{"formula": "orthorhombic Ac2AgS(101) surface", "sg": "Cmcm", "xc": "r2SCAN+rVV10", "specific surface energy [J/m^2]": 0.8}
{"formula": "rhombohedral lanthanum yttrium oxide (LaYO3)", "sg": "R-3", "case": "(02-21)-oriented surface", "xc": "r²SCAN", "specific surface energy [J/m^2]": 0.9}